{"formula": "gaseous AlCl(NH3)", "case": "name: amminechloroaluminium", "xc": "PBE0-D3(BJ)//ωB97X-D3(BJ)", "remark": "not checked against measurements; the ion is at best metastable; a dipole-bound anion wouldn't show in this basis", "electron affinity (adiabatic, anion in loosely held pieces) [eV]": 0.00}
{"formula": "gaseous AlH2(NEt2)", "case": "name: (diethylamido)dihydridoaluminium", "xc": "r2SCAN-D4//ωB97X-D3(BJ)", "remark": "not checked against measurements; the ion is at best metastable", "adiabatic electron affinity Eea [eV]": 0.16, "vertical detachment energy (VDE) of the anion [eV]": 0.73}